With r2SCAN meta-GGA, we obtain for t-phase ZrO2 (P42/nmc) with 6.25% Y (cation-site basis) and 1.56% compensating O vacancies (O-site basis) (in-plane lattice fixed to the polar phase's (001) plane at +2% biaxial strain, most stable orientation of this phase, one Zr30Y2O63 special quasirandom structure) (remark: the same calculation in r2SCAN+rVV10 missed its lab check; the tetragonal cell is distorted, and is tetragonal only on average) an energy relative to the polar orthorhombic Pca2_1 film of 1.4 meV per formula unit.